Within optB88-vdW//rev-vdW-DF2, decomposition of adsorbed BH₂OH to adsorbed BH₂ and adsorbed OH on the W(110) surface (remark: not checked against measurements) is found to have a reaction energy E_rxn, non-interacting separate adsorbates of -0.17 eV.
A Zn atom (bonded to 5 O; 2.90 Å from the defect) at an O vacancy holding two H (charge +2; as one H on metal and a hydroxyl; the missing O was bonded to 1 In, 1 Ga and 1 Zn; nearest metals In at 2.0 Å, Ga at 2.0 Å, Zn at 2.5 Å, Zn at 2.9 Å and Ga at 2.9 Å) in amorphous InGaZnO₄ quenched at 3 K/ps was studied in LAK on r²SCAN geometries (remark: such values missed their lab check; a learned potential made the glass), where its C_Q(⁶⁷Zn) equals -15.7 MHz.
The etch step (*O)3SiF + HBr(g) → (*O)2SiBrF + *OH (HBr breaking the Si-O back bond) on α-cristobalite SiO₂(101) at a single-silanol coverage of 4.9 groups/nm² (A_cell = 1.63 nm²) was studied in rev-vdW-DF2//r²SCAN+rVV10 (remark: not checked against measurements), where its pre-reaction adsorption energy (negative = favorable) equals -0.29 eV, its reaction energy ΔE_r (product relative to isolated reactants) equals 0.86 eV and its reaction energy ΔE at the best site identified (product minus isolated reactants) equals 0.15 eV.
An F atom (in F3S; bonded to S; F-S 1.63 Å; one of 2 alike) of reacted SF4 (split into F3S (on Ru) and F (on Ru)) on bare (0001)-oriented ruthenium surface (surface coverage 0.99 nm⁻²) was studied in RPBE ΔSCF on r²SCAN+rVV10 geometries (remark: not checked against measurements; other products may be lower), where its ΔE_B(F 1s) vs. the mean for inequivalent S-bound F in SF₄(g) after adding the work function Φ of the adsorbate-free surface equals -4.16 eV.
gaseous CI2 (name: diiodomethylene) was studied in ωB97X-D3(BJ), where its zero-point vibrational energy equals 0.082 eV.
the gas-phase reaction InH2(NMe2) → InH3 + MeN=CH2 was studied in CCSD(T)//PBE0-D3(BJ) (remark: not checked against measurements), where its enthalpy of reaction at 298 K equals 113.4 kJ/mol.
Within PBEsol + Landauer transport, Si at the Σ3 (110) twist grain boundary in bcc Mo (substituting for Mo, 1.19 solute atoms per nm²) (remark: the same calculation in r2SCAN missed its lab check on pure metals' clean boundaries; may not be converged) is found to have a ΔRA relative to the clean boundary of 0.106 fΩ m², a RA product of 0.847 fΩ m², a mean electron reflectivity of 50.3 % and a Landauer G/A of 0.5944 ×10¹⁵ S/m².
Within B2GP-PLYP-D3(BJ)//ωB97X-D3(BJ), the gas-phase dissociative electron attachment e⁻ + SnCl2(NMe2) → SnCl(NMe2) + Cl⁻ (remark: not checked against measurements) is found to have a thermodynamic threshold (T = 0 K) of -1.41 eV.
Interstitial Si in 1T-HfS2 (P-3m1) was studied in DD-RSH-CAM (remark: the guest may have taken a host atom's site; this charge state isn't settled), where its minimum Si–S interatomic distance in charge state +4 equals 2.13 Å and its minimum Si–S interatomic distance in charge state +2 equals 2.22 Å.
A full inhibitor layer of ethanol (bound by EtOH → C2H5O* + ½ H2) on bare Co(0001) (1.47 nm² cell, 5.4 molecules per nm²) was studied in RPBE//r²SCAN+rVV10 (remark: r2SCAN+rVV10 missed its lab check on layers' densities and losses), where its total reaction energy of the layer divided by its number of molecules equals 0.30 eV and its ΔE_rxn for re-adsorbing the most weakly bound molecule equals 0.83 eV.
Within r²SCAN+rVV10, atomic Cl adsorbed on diamond(100)-(2×1), with one H on each dimer atom (coverage of 0.99 nm⁻²) (remark: the gap nearly closes, so it's sensitive to the cell and method) is found to have a total Bader charge summed over the adsorbate atoms, net of nuclear charge of -0.46 e, a VL shift upon adsorption of 1.60 eV and an unsigned net spin moment of the adsorbate by Hirshfeld population analysis of 0.44 Bohr magnetons.
F on O's site in rhombohedral LaAlO3 (R-3c) (in its lowest form at each charge) was studied in DD-r²SCAN (remark: rough, as the host's stress is far from linear; not checked against measurements), where its relaxation volume for q = +1, E_F at the VBM equals 0.8 Å³, its defect relaxation volume in charge state +1 at E_F = E_CBM equals -0.5 Å³, its strain derivative of the defect formation energy, dE_f/dε, for biaxial tension in the (001) plane, q = +1, E_F at the VBM equals -15 meV/%, its lowest slope of formation energy vs. tensile strain among defect orientations, uniaxial stress along [100], charge +1, Fermi level at the valence band maximum equals -10 meV/% and its max. dE_f/dε over orientations (uniaxial stress ∥ [100], tensile ε > 0, q = +1, E_F = E_VBM) equals 0 meV/%.